Relaxed structures from a DFT study of Cr on Zn's site in ZnO (P63mc)

They can include metastable forms and reference structures, such as a clean host or a free molecule. Learned potentials proposed many of the starting structures, and made any amorphous part.

A periodic cell (CrO150Zn149, charge +1, net moment 3 μB), relaxed in DD-r2SCAN (23.1% exact exchange):
300
Lattice="16.1289 0 0 -8.0644 13.968 0 0 0 15.5288" pbc="T T T"
Zn -0.025 1.857 0.005
Zn 3.248 1.856 0.004
Zn 1.612 4.652 0
Zn -4.807 10.217 0.007
Zn -1.594 10.239 0
Zn 4.819 10.239 0
Zn 8.033 10.219 0.007
Zn -3.139 13.067 0.021
Zn 6.365 13.068 0.022
O -6.452 13.013 1.8
O 0.003 1.843 1.964
O 3.221 1.843 1.963
O 6.451 1.867 1.966
O 9.676 1.869 1.963
O 12.901 1.867 1.966
O -1.608 4.649 1.963
O 1.612 4.644 1.968
O 4.832 4.649 1.963
O 8.063 4.665 1.962
O 11.29 4.665 1.962
O 0.001 7.445 1.965
O 3.224 7.445 1.965
O -3.224 7.453 1.964
O 6.448 7.454 1.964
O 9.677 7.464 1.961
O -1.613 10.246 1.969
O 1.612 10.243 1.965
O 4.838 10.246 1.969
O -4.839 10.251 1.965
O 8.063 10.252 1.965
O -3.218 13.044 1.978
O 0 13.041 1.967
O 3.224 13.041 1.967
O 6.443 13.044 1.978
Zn 1.612 0.925 2.575
Zn 4.851 0.941 2.602
Zn 8.068 0.937 2.586
Zn 11.285 0.937 2.586
Zn 14.502 0.941 2.603
Zn -0.001 3.718 2.589
Zn 3.225 3.718 2.589
Zn 6.454 3.732 2.584
Zn 9.676 3.732 2.581
Zn 12.899 3.732 2.584
Zn -1.612 6.514 2.583
Zn 1.612 6.512 2.584
Zn 4.837 6.514 2.583
Zn 8.065 6.525 2.583
Zn 11.288 6.525 2.583
Zn -3.219 9.309 2.592
Zn 0.002 9.307 2.584
Zn 3.222 9.307 2.584
Zn 6.444 9.309 2.592
Zn 9.677 9.314 2.595
Zn -4.815 12.102 2.582
Zn -1.599 12.103 2.599
Zn 1.612 12.104 2.586
Zn 4.824 12.103 2.599
Zn 8.04 12.103 2.582
O 1.612 0.907 4.53
O -4.852 12.115 4.535
O 8.076 12.115 4.535
O 4.835 0.93 4.565
O 8.062 0.933 4.555
O 11.291 0.933 4.555
O 14.518 0.93 4.566
O 0.002 3.712 4.556
O 3.223 3.712 4.556
O 6.451 3.726 4.553
O 9.677 3.729 4.55
O 12.903 3.726 4.553
O -1.614 6.516 4.552
O 1.612 6.512 4.553
O 4.839 6.516 4.552
O 8.065 6.525 4.552
O 11.288 6.525 4.552
O -3.231 9.318 4.558
O -0.001 9.31 4.553
O 3.226 9.31 4.553
O 6.455 9.318 4.558
O 9.677 9.323 4.559
O -1.618 12.106 4.564
O 1.612 12.106 4.555
O 4.842 12.106 4.564
Zn 0.007 1.854 5.181
Zn 3.217 1.854 5.181
Zn 6.453 1.866 5.176
Zn 9.677 1.867 5.169
Zn 12.9 1.866 5.177
Zn -1.611 4.653 5.172
Zn 1.612 4.652 5.175
Zn 4.836 4.653 5.172
Zn 8.064 4.661 5.169
Zn 11.289 4.661 5.169
Zn -3.225 7.45 5.172
Zn 0 7.446 5.17
Zn 3.224 7.446 5.17
Zn 6.45 7.45 5.172
Zn 9.677 7.455 5.175
Zn -4.839 10.25 5.181
Zn -1.61 10.24 5.177
Zn 1.612 10.242 5.171
Zn 4.835 10.241 5.177
Zn 8.063 10.25 5.181
Zn -6.452 13.033 5.207
Zn -3.229 13.035 5.182
Zn 0.001 13.04 5.174
Zn 3.223 13.04 5.174
Zn 6.454 13.036 5.182
O 6.448 1.863 7.146
O 9.677 1.866 7.14
O 12.905 1.863 7.146
O -1.61 4.652 7.142
O 1.612 4.65 7.145
O 4.835 4.652 7.142
O 8.063 4.66 7.14
O 11.29 4.66 7.14
O 0 7.447 7.14
O 3.225 7.447 7.14
O -3.226 7.452 7.143
O 6.45 7.452 7.143
O 9.677 7.457 7.145
O -1.614 10.243 7.146
O 1.612 10.242 7.14
O 4.839 10.243 7.146
O -0.001 13.038 7.144
O 3.226 13.038 7.144
O 0.009 1.853 7.151
O 3.215 1.853 7.151
O -4.84 10.253 7.151
O 8.065 10.253 7.151
O -6.452 13.034 7.167
O -3.234 13.034 7.152
O 6.459 13.034 7.152
Zn 1.612 0.927 7.795
Zn 4.839 0.932 7.763
Zn 8.066 0.934 7.757
Zn 11.287 0.934 7.757
Zn 14.515 0.932 7.763
Zn 0 3.721 7.761
Zn 3.225 3.721 7.762
Zn 6.452 3.728 7.757
Zn 9.677 3.728 7.756
Zn 12.901 3.728 7.757
Zn -1.613 6.517 7.756
Zn 1.612 6.516 7.756
Zn 4.837 6.517 7.756
Zn 8.064 6.52 7.758
Zn 11.289 6.52 7.758
Zn -3.226 9.311 7.761
Zn 0.001 9.309 7.757
Zn 3.223 9.309 7.757
Zn 6.45 9.312 7.762
Zn 9.677 9.315 7.767
Zn -4.838 12.105 7.792
Zn -1.611 12.105 7.758
Zn 1.612 12.104 7.756
Zn 4.836 12.105 7.758
Zn 8.063 12.105 7.792
O 4.839 0.933 9.738
O 8.065 0.933 9.728
O 11.288 0.933 9.728
O 14.514 0.933 9.738
O 0 3.718 9.736
O 3.225 3.718 9.736
O 6.452 3.728 9.729
O 9.677 3.729 9.727
O 12.902 3.728 9.729
O -1.612 6.516 9.728
O 1.612 6.513 9.729
O 4.837 6.516 9.728
O 8.064 6.523 9.73
O 11.289 6.523 9.73
O -3.226 9.313 9.735
O 0.001 9.309 9.728
O 3.224 9.309 9.728
O 6.451 9.313 9.736
O 9.677 9.318 9.743
O -1.611 12.105 9.731
O 1.612 12.103 9.727
O 4.836 12.105 9.731
O 1.612 0.917 9.774
O -4.842 12.109 9.77
O 8.067 12.109 9.77
Zn 6.458 1.868 10.343
Zn 9.677 1.868 10.343
Zn 12.896 1.868 10.343
Zn -1.614 4.656 10.344
Zn 1.612 4.655 10.345
Zn 4.839 4.656 10.344
Zn 8.065 4.659 10.343
Zn 11.288 4.659 10.343
Zn -3.223 7.446 10.343
Zn 0.001 7.447 10.343
Zn 3.224 7.447 10.343
Zn 6.448 7.446 10.343
Zn 9.677 7.449 10.347
Zn -1.607 10.241 10.342
Zn 1.612 10.242 10.342
Zn 4.832 10.241 10.342
Zn -3.211 13.041 10.347
Zn 0.005 13.04 10.341
Zn 3.22 13.04 10.341
Zn 6.436 13.041 10.347
Zn -0.008 1.864 10.356
Zn 3.232 1.864 10.356
Zn -4.834 10.234 10.356
Zn 8.059 10.234 10.357
Zn -6.452 13.027 10.395
O 0.001 1.853 12.34
O 3.224 1.852 12.34
O 6.457 1.869 12.316
O 9.677 1.871 12.316
O 12.896 1.869 12.316
O 1.612 4.649 12.319
O -1.611 4.651 12.318
O 4.836 4.651 12.318
O 8.065 4.664 12.316
O 11.288 4.664 12.316
O -3.223 7.446 12.317
O 0.001 7.445 12.316
O 3.224 7.445 12.316
O 6.447 7.446 12.317
O 9.677 7.46 12.322
O -4.831 10.242 12.34
O -1.607 10.243 12.316
O 1.612 10.243 12.315
O 4.832 10.243 12.316
O 8.056 10.243 12.34
O -3.208 13.042 12.327
O 0.006 13.044 12.313
O 3.219 13.044 12.313
O 6.433 13.042 12.328
O -6.451 13.012 12.412
Zn 1.612 0.941 12.913
Zn 4.857 0.939 12.934
Zn 8.07 0.936 12.932
Zn 11.283 0.936 12.932
Zn 14.496 0.939 12.935
Zn -0.002 3.729 12.933
Zn 3.227 3.729 12.933
Zn 6.456 3.732 12.931
Zn 9.677 3.732 12.932
Zn 12.897 3.732 12.931
Zn -1.61 6.514 12.931
Zn 1.612 6.515 12.931
Zn 4.834 6.514 12.931
Zn 8.063 6.522 12.932
Zn 11.29 6.522 12.932
Zn -3.207 9.3 12.93
Zn 0.006 9.306 12.931
Zn 3.219 9.306 12.931
Zn 6.432 9.301 12.93
Zn 9.677 9.312 12.937
Zn -4.787 12.093 12.916
Zn -1.589 12.101 12.931
Zn 1.612 12.104 12.929
Zn 4.814 12.101 12.931
Zn 8.013 12.094 12.916
O 1.61 0.819 14.947
O 4.848 0.937 14.908
O 8.066 0.935 14.905
O 11.286 0.935 14.905
O 14.504 0.938 14.908
O 0.009 3.698 14.908
O 3.215 3.697 14.908
O 6.452 3.735 14.904
O 9.676 3.737 14.904
O 12.901 3.736 14.904
O -1.608 6.51 14.904
O 1.612 6.505 14.904
O 4.833 6.511 14.904
O 8.066 6.538 14.905
O 11.287 6.538 14.905
O -3.214 9.316 14.905
O 0.004 9.303 14.903
O 3.221 9.303 14.903
O 6.44 9.317 14.905
O 9.677 9.358 14.915
O -1.589 12.099 14.904
O 1.613 12.1 14.901
O 4.815 12.1 14.904
O -4.794 12.153 14.948
O 8.022 12.157 14.95
Cr -6.451 12.972 15.44
Zn 6.468 1.88 15.525
Zn 9.676 1.875 15.521
Zn 12.885 1.881 15.525
Zn -1.608 4.65 15.522
Zn 4.832 4.65 15.522
Zn 8.065 4.671 15.52
Zn 11.287 4.671 15.52
Zn -3.216 7.443 15.523
Zn 0.004 7.443 15.523
Zn 3.221 7.443 15.523
Zn 6.44 7.444 15.523
Zn 9.677 7.468 15.521
Zn 1.613 10.239 15.523
Zn 0.019 13.044 15.526
Zn 3.207 13.044 15.526

A periodic cell (CrO150Zn149, charge +2, net moment 2 μB), relaxed in r2SCAN:
300
Lattice="16.1778 0 0 -8.0889 14.0103 0 0 0 15.6339" pbc="T T T"
Zn -0.059 1.904 0.024
Zn 3.293 1.904 0.024
Zn 1.617 4.687 0.007
Zn -4.852 10.206 0.024
Zn 8.087 10.206 0.024
Zn -1.604 10.266 0.007
Zn 4.838 10.266 0.007
Zn -3.177 13.109 0.024
Zn 6.411 13.109 0.024
O -6.472 13.076 1.795
O 0.004 1.854 1.976
O 3.23 1.854 1.976
O 6.464 1.865 1.97
O 9.706 1.867 1.968
O 12.948 1.865 1.97
O -1.615 4.665 1.968
O 1.617 4.662 1.979
O 4.849 4.665 1.968
O 8.087 4.671 1.968
O 11.325 4.671 1.968
O -3.239 7.478 1.968
O -0.002 7.472 1.973
O 3.236 7.472 1.973
O 6.473 7.478 1.968
O 9.706 7.479 1.97
O -4.864 10.286 1.976
O -1.626 10.279 1.979
O 1.617 10.276 1.973
O 4.86 10.279 1.979
O 8.098 10.286 1.976
O -3.251 13.079 1.976
O -0.007 13.076 1.968
O 3.241 13.076 1.968
O 6.485 13.079 1.976
Zn 4.868 0.943 2.633
Zn 8.092 0.936 2.604
Zn 11.32 0.936 2.604
Zn 14.544 0.943 2.633
Zn 1.617 0.994 2.645
Zn -0.005 3.749 2.618
Zn 3.239 3.749 2.618
Zn 6.474 3.739 2.604
Zn 9.706 3.736 2.598
Zn 12.938 3.739 2.604
Zn -1.62 6.538 2.602
Zn 1.617 6.541 2.606
Zn 4.854 6.538 2.602
Zn 8.088 6.534 2.604
Zn 11.324 6.534 2.604
Zn -3.228 9.33 2.618
Zn 0.002 9.339 2.606
Zn 3.232 9.339 2.606
Zn 6.462 9.33 2.618
Zn 9.706 9.323 2.633
Zn -4.802 12.113 2.645
Zn -1.605 12.14 2.618
Zn 1.617 12.144 2.602
Zn 4.84 12.14 2.618
Zn 8.037 12.113 2.645
O 1.617 0.914 4.581
O 4.846 0.93 4.595
O 8.084 0.933 4.578
O 11.328 0.933 4.578
O 14.566 0.93 4.595
O 0.002 3.725 4.586
O 3.232 3.725 4.586
O 6.467 3.734 4.578
O 9.706 3.736 4.574
O 12.945 3.733 4.578
O -1.62 6.537 4.576
O 1.617 6.535 4.58
O 4.855 6.537 4.576
O 8.089 6.542 4.578
O 11.323 6.542 4.578
O -3.244 9.349 4.586
O -0.004 9.342 4.58
O 3.238 9.342 4.58
O 6.479 9.349 4.586
O 9.706 9.348 4.595
O -1.63 12.145 4.586
O 1.617 12.145 4.576
O 4.864 12.145 4.586
O -4.872 12.153 4.581
O 8.106 12.153 4.581
Zn -0.003 1.869 5.237
Zn 3.237 1.869 5.237
Zn 6.475 1.871 5.218
Zn 9.706 1.869 5.204
Zn 12.937 1.871 5.218
Zn -1.619 4.671 5.212
Zn 1.617 4.673 5.218
Zn 4.854 4.671 5.212
Zn 8.089 4.67 5.204
Zn 11.323 4.67 5.204
Zn -3.236 7.471 5.212
Zn -0.001 7.472 5.207
Zn 3.235 7.472 5.207
Zn 6.47 7.471 5.212
Zn 9.706 7.467 5.218
Zn -4.854 10.272 5.237
Zn -1.616 10.273 5.218
Zn 1.617 10.275 5.207
Zn 4.85 10.273 5.218
Zn 8.088 10.272 5.237
Zn -3.234 13.078 5.237
Zn 0.001 13.077 5.212
Zn 3.234 13.077 5.212
Zn 6.468 13.078 5.237
Zn -6.472 13.076 5.272
O 0.004 1.863 7.207
O 3.23 1.863 7.207
O 6.466 1.866 7.193
O 9.706 1.867 7.181
O 12.946 1.866 7.193
O -1.617 4.668 7.187
O 1.617 4.667 7.193
O 4.851 4.668 7.187
O 8.088 4.671 7.181
O 11.324 4.671 7.181
O -3.237 7.475 7.187
O -0.001 7.472 7.183
O 3.236 7.472 7.183
O 6.471 7.475 7.187
O 9.706 7.477 7.193
O -4.856 10.281 7.207
O -1.621 10.276 7.193
O 1.617 10.275 7.183
O 4.856 10.276 7.193
O 8.09 10.281 7.207
O -6.472 13.076 7.233
O -3.243 13.075 7.207
O -0.003 13.076 7.187
O 3.237 13.076 7.187
O 6.478 13.075 7.207
Zn 4.856 0.936 7.831
Zn 8.091 0.935 7.812
Zn 11.321 0.935 7.812
Zn 14.556 0.936 7.831
Zn -0.002 3.741 7.822
Zn 3.236 3.741 7.822
Zn 6.472 3.739 7.812
Zn 9.706 3.736 7.807
Zn 12.94 3.739 7.812
Zn -1.618 6.539 7.811
Zn 1.617 6.541 7.81
Zn 4.852 6.539 7.811
Zn 8.087 6.535 7.812
Zn 11.325 6.535 7.812
Zn -3.233 9.337 7.822
Zn 0.002 9.339 7.81
Zn 3.232 9.339 7.81
Zn 6.467 9.337 7.822
Zn 9.706 9.336 7.831
Zn -1.614 12.141 7.822
Zn 1.617 12.141 7.811
Zn 4.848 12.141 7.822
Zn 1.617 0.942 7.853
Zn -4.848 12.139 7.853
Zn 8.082 12.139 7.853
O 1.617 0.937 9.839
O 4.852 0.934 9.815
O 8.089 0.933 9.791
O 11.323 0.933 9.791
O 14.56 0.934 9.815
O -0.001 3.736 9.804
O 3.235 3.736 9.804
O 6.47 3.737 9.791
O 9.706 3.736 9.786
O 12.942 3.737 9.791
O -1.617 6.539 9.791
O 1.617 6.539 9.789
O 4.852 6.539 9.791
O 8.087 6.538 9.791
O 11.325 6.538 9.791
O -3.237 9.34 9.804
O 0 9.34 9.789
O 3.234 9.34 9.789
O 6.471 9.34 9.804
O 9.706 9.341 9.815
O -4.851 12.141 9.839
O -1.619 12.143 9.804
O 1.617 12.141 9.791
O 4.853 12.143 9.804
O 8.085 12.141 9.839
Zn -0.012 1.88 10.429
Zn 3.246 1.88 10.429
Zn 6.482 1.875 10.415
Zn 9.706 1.871 10.412
Zn 12.931 1.875 10.415
Zn -1.623 4.675 10.415
Zn 1.617 4.679 10.415
Zn 4.858 4.675 10.415
Zn 8.091 4.669 10.412
Zn 11.321 4.669 10.412
Zn -3.234 7.465 10.415
Zn 0.001 7.473 10.412
Zn 3.234 7.473 10.412
Zn 6.469 7.466 10.415
Zn 9.706 7.46 10.415
Zn -4.849 10.259 10.429
Zn -1.611 10.27 10.415
Zn 1.617 10.273 10.412
Zn 4.845 10.27 10.415
Zn 8.083 10.259 10.429
Zn -6.472 13.076 10.42
Zn -3.22 13.08 10.429
Zn 0.006 13.078 10.415
Zn 3.228 13.078 10.415
Zn 6.454 13.08 10.429
O 0.001 1.867 12.432
O 3.233 1.867 12.432
O 6.474 1.87 12.398
O 9.706 1.87 12.393
O 12.938 1.87 12.398
O -1.62 4.67 12.399
O 1.617 4.672 12.399
O 4.854 4.67 12.399
O 8.09 4.669 12.393
O 11.322 4.669 12.393
O -3.237 7.471 12.399
O -0.001 7.472 12.394
O 3.235 7.472 12.394
O 6.471 7.472 12.399
O 9.706 7.468 12.398
O -4.854 10.276 12.432
O -1.617 10.274 12.399
O 1.617 10.275 12.394
O 4.851 10.274 12.399
O 8.088 10.276 12.432
O -6.472 13.076 12.441
O -3.238 13.076 12.432
O -0.001 13.078 12.399
O 3.235 13.078 12.399
O 6.472 13.075 12.432
Zn 1.617 0.949 12.958
Zn 4.873 0.946 13.018
Zn 8.096 0.936 13.019
Zn 11.317 0.936 13.019
Zn 14.539 0.946 13.018
Zn 6.476 3.742 13.019
Zn 9.706 3.736 13.019
Zn 12.936 3.742 13.018
Zn -0.002 3.757 13.017
Zn 3.237 3.758 13.017
Zn -1.616 6.54 13.017
Zn 1.617 6.546 13.018
Zn 4.85 6.54 13.017
Zn 8.086 6.531 13.018
Zn 11.326 6.531 13.019
Zn -3.219 9.328 13.017
Zn 0.006 9.337 13.018
Zn 3.229 9.337 13.018
Zn 6.453 9.328 13.017
Zn 9.706 9.317 13.018
Zn -4.841 12.135 12.958
Zn -1.599 12.133 13.017
Zn 1.617 12.139 13.017
Zn 4.833 12.133 13.017
Zn 8.075 12.135 12.958
O 4.843 0.928 15.005
O 8.084 0.927 15
O 11.328 0.927 15
O 14.569 0.928 15.005
O 0.015 3.718 15.004
O 3.219 3.718 15.004
O 6.463 3.736 15
O 9.706 3.736 15
O 12.949 3.736 14.999
O -1.615 6.54 14.999
O 1.617 6.537 14.999
O 4.849 6.54 14.999
O 8.084 6.545 14.999
O 11.328 6.545 15
O -0.002 9.341 14.999
O 3.236 9.341 14.999
O -3.244 9.363 15.004
O 6.478 9.363 15.004
O 9.706 9.352 15.005
O -1.642 12.138 15.004
O 1.617 12.138 14.999
O 4.876 12.138 15.004
O 1.617 0.773 15.071
O -4.994 12.223 15.071
O 8.228 12.223 15.071
Zn 6.488 1.878 15.63
Zn 9.706 1.868 15.625
Zn 12.924 1.878 15.63
Zn -1.618 4.677 15.627
Zn 4.852 4.678 15.627
Zn 8.088 4.67 15.625
Zn 11.324 4.67 15.625
Zn -3.23 7.469 15.627
Zn 0.003 7.474 15.631
Zn 3.231 7.474 15.631
Zn 6.464 7.469 15.627
Zn 9.706 7.452 15.63
Zn 1.617 10.27 15.631
Cr -6.472 13.076 15.628
Zn 0.006 13.073 15.627
Zn 3.229 13.073 15.627

A periodic cell (CrO150Zn149, charge +1, net moment 3 μB), relaxed in r2SCAN:
300
Lattice="16.1778 0 0 -8.0889 14.0103 0 0 0 15.6339" pbc="T T T"
Zn -0.024 1.859 0.008
Zn 3.256 1.858 0.007
Zn 6.488 1.887 0
Zn 12.923 1.888 0
Zn 1.617 4.664 0.004
Zn -4.822 10.251 0.011
Zn -1.598 10.27 0.004
Zn 4.833 10.27 0.004
Zn 8.058 10.253 0.011
Zn -3.144 13.107 0.025
Zn 0.02 13.084 0.001
Zn 3.215 13.084 0.001
Zn 6.38 13.108 0.025
O -6.472 13.05 1.812
O 0.003 1.847 1.974
O 3.23 1.847 1.973
O 6.471 1.873 1.976
O 9.706 1.875 1.973
O 12.94 1.873 1.976
O -1.612 4.662 1.973
O 1.617 4.657 1.978
O 4.846 4.662 1.973
O 8.088 4.679 1.972
O 11.324 4.679 1.972
O -3.233 7.476 1.974
O 0.001 7.467 1.975
O 3.233 7.467 1.975
O 6.467 7.476 1.974
O 9.706 7.486 1.972
O -4.853 10.282 1.976
O -1.617 10.277 1.979
O 1.617 10.274 1.975
O 4.852 10.277 1.979
O 8.088 10.283 1.976
O -3.227 13.084 1.989
O 0.001 13.081 1.978
O 3.233 13.081 1.978
O 6.461 13.084 1.989
Zn 1.617 0.925 2.594
Zn 4.866 0.944 2.623
Zn 8.092 0.94 2.607
Zn 11.319 0.94 2.607
Zn 14.546 0.945 2.623
Zn 0 3.728 2.609
Zn 3.234 3.727 2.609
Zn 6.474 3.744 2.605
Zn 9.706 3.744 2.601
Zn 12.938 3.744 2.605
Zn -1.617 6.533 2.603
Zn 1.617 6.53 2.605
Zn 4.851 6.533 2.603
Zn 8.089 6.545 2.603
Zn 11.322 6.545 2.604
Zn -3.229 9.337 2.613
Zn 0.003 9.335 2.605
Zn 3.232 9.335 2.605
Zn 6.463 9.337 2.613
Zn 9.706 9.343 2.616
Zn -4.83 12.14 2.602
Zn -1.603 12.139 2.62
Zn 1.617 12.141 2.607
Zn 4.837 12.139 2.62
Zn 8.064 12.141 2.602
O 1.617 0.91 4.557
O 4.85 0.933 4.593
O 8.087 0.936 4.583
O 11.325 0.936 4.583
O 14.562 0.933 4.593
O 0.002 3.723 4.584
O 3.232 3.723 4.584
O 6.47 3.737 4.581
O 9.706 3.741 4.578
O 12.942 3.738 4.581
O -1.619 6.535 4.58
O 1.617 6.531 4.581
O 4.854 6.535 4.58
O 8.09 6.545 4.58
O 11.322 6.545 4.58
O -3.24 9.346 4.586
O -0.001 9.338 4.581
O 3.236 9.338 4.581
O 6.474 9.346 4.586
O 9.706 9.351 4.587
O -1.622 12.143 4.592
O 1.617 12.142 4.583
O 4.857 12.143 4.592
O -4.866 12.152 4.562
O 8.1 12.152 4.562
Zn 0.007 1.86 5.219
Zn 3.227 1.86 5.218
Zn 6.472 1.872 5.215
Zn 9.706 1.873 5.207
Zn 12.939 1.872 5.215
Zn -1.616 4.667 5.21
Zn 1.617 4.666 5.213
Zn 4.85 4.667 5.21
Zn 8.088 4.675 5.207
Zn 11.323 4.675 5.207
Zn -3.235 7.472 5.21
Zn 0 7.469 5.208
Zn 3.234 7.469 5.208
Zn 6.469 7.472 5.211
Zn 9.706 7.477 5.213
Zn -4.853 10.281 5.219
Zn -1.615 10.271 5.216
Zn 1.617 10.273 5.209
Zn 4.849 10.271 5.216
Zn 8.087 10.281 5.219
Zn -6.472 13.072 5.244
Zn -3.239 13.075 5.219
Zn 0.001 13.079 5.212
Zn 3.233 13.079 5.213
Zn 6.473 13.075 5.219
O 0.009 1.859 7.196
O 3.225 1.859 7.196
O 6.468 1.868 7.191
O 9.706 1.872 7.185
O 12.944 1.868 7.191
O -1.615 4.666 7.188
O 1.617 4.664 7.19
O 4.849 4.666 7.188
O 8.088 4.674 7.185
O 11.324 4.674 7.185
O -3.236 7.474 7.188
O 0 7.47 7.185
O 3.234 7.47 7.185
O 6.47 7.474 7.188
O 9.706 7.48 7.191
O -4.855 10.283 7.196
O -1.619 10.274 7.192
O 1.617 10.273 7.186
O 4.853 10.274 7.192
O 8.089 10.283 7.196
O -6.472 13.073 7.211
O -3.244 13.073 7.196
O -0.001 13.078 7.189
O 3.236 13.078 7.189
O 6.478 13.073 7.196
Zn 1.617 0.929 7.85
Zn 4.853 0.935 7.818
Zn 8.09 0.937 7.813
Zn 11.322 0.937 7.813
Zn 14.559 0.935 7.818
Zn 0 3.732 7.817
Zn 3.235 3.732 7.817
Zn 6.472 3.739 7.813
Zn 9.706 3.74 7.811
Zn 12.94 3.739 7.813
Zn -1.617 6.536 7.812
Zn 1.617 6.535 7.812
Zn 4.852 6.536 7.812
Zn 8.089 6.541 7.814
Zn 11.323 6.54 7.814
Zn -3.236 9.34 7.817
Zn 0.001 9.337 7.812
Zn 3.233 9.337 7.812
Zn 6.47 9.34 7.817
Zn 9.706 9.344 7.823
Zn -4.853 12.142 7.846
Zn -1.616 12.142 7.814
Zn 1.617 12.141 7.811
Zn 4.851 12.142 7.814
Zn 8.087 12.142 7.846
O 1.617 0.92 9.835
O 4.853 0.936 9.801
O 8.09 0.936 9.791
O 11.322 0.936 9.791
O 14.558 0.936 9.801
O 0 3.729 9.798
O 3.234 3.729 9.799
O 6.471 3.74 9.792
O 9.706 3.74 9.79
O 12.941 3.74 9.792
O -1.617 6.536 9.791
O 1.617 6.533 9.791
O 4.851 6.536 9.791
O 8.089 6.543 9.793
O 11.323 6.543 9.793
O -3.236 9.341 9.798
O 0.001 9.337 9.791
O 3.234 9.337 9.791
O 6.471 9.341 9.799
O 9.706 9.347 9.806
O -4.856 12.145 9.83
O -1.616 12.142 9.794
O 1.617 12.14 9.79
O 4.85 12.142 9.794
O 8.091 12.145 9.83
Zn -0.007 1.869 10.43
Zn 3.241 1.869 10.43
Zn 6.477 1.874 10.415
Zn 9.706 1.874 10.416
Zn 12.935 1.874 10.415
Zn -1.619 4.67 10.417
Zn 1.617 4.669 10.418
Zn 4.853 4.67 10.417
Zn 8.09 4.674 10.416
Zn 11.322 4.674 10.416
Zn -3.233 7.469 10.416
Zn 0.001 7.469 10.416
Zn 3.233 7.47 10.416
Zn 6.467 7.469 10.416
Zn 9.706 7.472 10.42
Zn -4.849 10.266 10.43
Zn -1.612 10.272 10.415
Zn 1.617 10.273 10.415
Zn 4.847 10.273 10.415
Zn 8.083 10.267 10.431
Zn -3.222 13.08 10.421
Zn 0.005 13.079 10.413
Zn 3.23 13.079 10.414
Zn 6.456 13.081 10.421
Zn -6.471 13.066 10.466
O 0.001 1.857 12.421
O 3.233 1.857 12.421
O 6.476 1.875 12.396
O 9.706 1.877 12.396
O 12.935 1.875 12.396
O -1.616 4.665 12.398
O 1.617 4.663 12.399
O 4.85 4.665 12.398
O 8.089 4.678 12.396
O 11.322 4.678 12.396
O -3.232 7.469 12.397
O 0.001 7.467 12.396
O 3.233 7.468 12.396
O 6.466 7.469 12.397
O 9.706 7.483 12.402
O -4.845 10.275 12.421
O -1.612 10.274 12.396
O 1.617 10.274 12.395
O 4.847 10.274 12.396
O 8.08 10.275 12.422
O -3.218 13.081 12.408
O 0.006 13.084 12.393
O 3.228 13.084 12.393
O 6.453 13.082 12.408
O -6.471 13.051 12.486
Zn 1.617 0.941 13.005
Zn 4.873 0.942 13.025
Zn 8.094 0.939 13.022
Zn 11.317 0.939 13.022
Zn 14.539 0.942 13.025
Zn -0.002 3.74 13.024
Zn 3.236 3.74 13.024
Zn 6.476 3.744 13.022
Zn 9.706 3.743 13.023
Zn 12.936 3.744 13.022
Zn -1.614 6.534 13.022
Zn 1.617 6.534 13.022
Zn 4.849 6.534 13.022
Zn 8.088 6.543 13.023
Zn 11.324 6.543 13.023
Zn -3.217 9.329 13.021
Zn 0.006 9.334 13.022
Zn 3.229 9.334 13.022
Zn 6.452 9.33 13.021
Zn 9.706 9.341 13.028
Zn -4.803 12.131 13.01
Zn -1.594 12.137 13.021
Zn 1.617 12.141 13.02
Zn 4.828 12.138 13.021
Zn 8.038 12.132 13.01
O 1.615 0.819 15.045
O 4.864 0.94 15.006
O 8.091 0.938 15.002
O 11.32 0.939 15.003
O 14.546 0.941 15.005
O 0.01 3.706 15.006
O 3.224 3.706 15.006
O 6.472 3.748 15.002
O 9.706 3.749 15.002
O 12.94 3.748 15.002
O -1.613 6.53 15.002
O 1.617 6.523 15.002
O 4.848 6.53 15.002
O 8.091 6.559 15.003
O 11.321 6.559 15.003
O -3.225 9.345 15.003
O 0.005 9.33 15.001
O 3.23 9.33 15.001
O 6.46 9.347 15.003
O 9.706 9.388 15.013
O -1.591 12.135 15.001
O 1.618 12.136 14.999
O 4.826 12.136 15.001
O -4.804 12.192 15.048
O 8.042 12.196 15.049
Cr -6.47 13.006 15.549
Zn 9.706 1.882 15.63
Zn -1.611 4.663 15.63
Zn 4.845 4.663 15.63
Zn 8.09 4.687 15.629
Zn 11.322 4.687 15.629
Zn -3.225 7.467 15.632
Zn 0.005 7.465 15.632
Zn 3.23 7.465 15.632
Zn 6.46 7.468 15.632
Zn 9.706 7.492 15.629
Zn 1.617 10.27 15.631
